We ran r2SCAN meta-GGA on AgCuNiSn in Pm and found that its formation energy is 0.09 eV/atom.